First-principles data

Calculations on Ni randomly substituted for Si in nickel monosilicide [Pnma, No. 62] (Si-site fraction 24%, overall site fraction 12.0/100, no phonons, direction-averaged) with PBEsol + Kubo-Greenwood (remark: not checked against measurements; the lattice partly rebuilt itself on relaxing; a cell changed shape, which a film might not allow) yield a residual (zero-temperature) resistivity of 83.9 uOhm cm and a residual resistivity per unit defect concentration of 7.0 μΩ cm per % of sites.
Calculations on B randomly substituted for N in tantalum heminitride [P$\bar{3}$m1, No. 164] (N-site fraction 36%, overall site fraction 12.1/100, no phonons, direction-averaged) with PBEsol + Kubo-Greenwood (remark: not checked against measurements) yield a residual (zero-temperature) resistivity of 29.7 uOhm cm and a residual resistivity per unit defect concentration of 2.5 μΩ cm per % of sites.
With PBEsol + Kubo-Greenwood, we obtain for antisite disorder in CuAl [C2/m] (long-range order parameter 0.90, where 1 is ordered and 0 random, atoms at rest, averaged over directions) (remark: not checked against measurements; over 15% unsure, as the sampled cells differ) a residual (zero-temperature) resistivity of 10.9 uOhm cm.
Calculations on Si randomly substituted for Mo in pentamolybdenum trisilicide [I4/mcm, No. 140] (Mo-site fraction 10%, overall site fraction 6.2/100, no phonons, direction-averaged) with r²SCAN + Kubo-Greenwood on PBEsol geometries (remark: not checked against measurements) yield a residual (zero-temperature) resistivity of 138 uOhm cm and a residual resistivity per unit defect concentration of 22 μΩ cm per % of sites.
With r²SCAN + Kubo-Greenwood on PBEsol geometries, we obtain for a random distribution of titanium vacancies in titanium monosilicide [Pnma, No. 62] (Ti-site fraction 6%, overall site fraction 3.1/100, no phonons, direction-averaged) (remark: not checked against measurements; may be somewhat high, as the method gives the perfect crystal a resistivity too; the host has few or slow carriers, so it may be off severalfold) a residual (zero-temperature) resistivity of 149 uOhm cm and a residual resistivity per unit defect concentration of 48 μΩ cm per % of sites.
With LDA + Kubo-Greenwood on PBEsol geometries, we obtain for Ir$_{80}$Al$_{20}$ in the amorphous state (melt-quenched, static structure) (remark: the same calculation in r2SCAN missed its lab check on glasses; a learned potential made the glass) a residual electrical resistivity ρ$_{res}$ of 117 uOhm cm.
Calculations on B atoms randomly occupying interstitial sites in wolfram [Im$\bar{3}$m, No. 229] (concentration of 12.0 per 100 host sites, no thermal vibrations, isotropic average) with PBEsol + Kubo-Greenwood (remark: not checked against measurements; spin-orbit coupling, which is left out, would probably raise it) yield a residual (zero-temperature) resistivity of 66.9 uOhm cm and a residual resistivity per unit defect concentration of 5.6 μΩ cm per % of sites.
Calculations on O atoms randomly occupying interstitial sites in titanium disilicide [Fddd, No. 70] (concentration of 2.9 per 100 host sites, no thermal vibrations, isotropic average) with PBEsol + Kubo-Greenwood (remark: not checked against measurements; the interstitials may not be on their most stable site; another site could change it twofold or more) yield a residual (zero-temperature) resistivity of 56.8 uOhm cm and a residual resistivity per unit defect concentration of 20 μΩ cm per % of sites.
Calculations on C randomly substituted for Si in cobalt disilicide [Fm$\bar{3}$m, No. 225] (Si-site fraction 18%, overall site fraction 12.1/100, no phonons, direction-averaged) with PBEsol + Kubo-Greenwood (remark: not checked against measurements; the true value may be far higher, owing to localization; the lattice partly rebuilt itself on relaxing; not fully relaxed) yield a residual (zero-temperature) resistivity of 328 uOhm cm and a residual resistivity per unit defect concentration of 27 μΩ cm per % of sites.
With LDA + Kubo-Greenwood on PBEsol geometries, we obtain for P randomly substituted for Ti in titanium [P6$_3$/mmc, No. 194] (concentration of 6.2 per 100 host sites, no thermal vibrations, isotropic average) (remark: not checked against measurements; many defects may have changed form on relaxing; a cell changed shape, which a film might not allow) a residual (zero-temperature) resistivity of 140 uOhm cm and a residual resistivity per unit defect concentration of 22 μΩ cm per % of sites.
Calculations on O atoms randomly occupying interstitial sites in molybdenum [Im$\bar{3}$m, No. 229] (concentration of 6.0 per 100 host sites, no thermal vibrations, isotropic average) with PBEsol + Kubo-Greenwood (remark: not checked against measurements; not fully relaxed) yield a residual (zero-temperature) resistivity of 42.8 uOhm cm and a residual resistivity per unit defect concentration of 7.1 μΩ cm per % of sites.
Calculations on randomly placed interstitial O atoms in VSi2 [P6222] (3.2 per 100 lattice sites, atoms at rest, averaged over directions) with r²SCAN + Kubo-Greenwood on PBEsol geometries (remark: not checked against measurements; the host has few or slow carriers, so it may be off severalfold; the interstitials may not be on their most stable site; another site could change it twofold or more) yield a residual (zero-temperature) resistivity of 144 uOhm cm and a residual resistivity per unit defect concentration of 45 μΩ cm per % of sites.